Q: What does r²SCAN give for Ca2Zn7F18 [P-1]?
A: The average Ca Bader charge is 1.73 e, the average Zn Bader charge is 1.51 e and the average F Bader charge is -0.78 e.

Q: What does r²SCAN give for hexagonal Sc$_{3}$FeAl$_{3}$Ge$_{2}$ [P$\bar{6}$2m]?
A: The average Sc Bader charge is 1.51 e, the average Fe Bader charge is -3.20 e, the average Al Bader charge is 1.15 e and the average Ge Bader charge is -2.38 e.

Q: What does r²SCAN give for cubic U$_{4}$CoGa$_{12}$ [Im$\bar{3}$m]?
A: The average U Bader charge is 1.24 e, the average Co Bader charge is -0.45 e and the average Ga Bader charge is -0.37 e.

Task: estimate the r²SCAN+rVV10 result for Cs2TeI2Br4 [I4/mmm].
Answer: average Cs Bader charge 0.85 e, average Te Bader charge 1.25 e, average I Bader charge -0.40 e and average Br Bader charge -0.54 e

Q: What does r²SCAN give for monoclinic SrAgF$_{5}$ [C2/c]?
A: The average Ag Bader charge is 1.62 e, the average Sr Bader charge is 1.75 e and the average F Bader charge is -0.67 e.

Task: estimate the r²SCAN result for monoclinic Sr$_{2}$AgAu$_{6}$Ge [C2/m].
Answer: average Sr Bader charge 1.51 e, average Ag Bader charge -0.03 e, average Au Bader charge -0.55 e and average Ge Bader charge 0.32 e

Q: What does r²SCAN give for tetragonal Ba$_{2}$Pd$_{4}$In$_{3}$Sb [P$\bar{4}$m2]?
A: The average Ba Bader charge is 1.29 e, the average Pd Bader charge is -0.82 e, the average In Bader charge is 0.29 e and the average Sb Bader charge is -0.18 e.

Q: What does r²SCAN+rVV10 give for tetragonal Rb2HgSnTe4 [I-42m, No. 121]?
A: The average Rb Bader charge is 0.78 e, the average Hg Bader charge is 0.18 e, the average Sn Bader charge is 0.82 e and the average Te Bader charge is -0.64 e.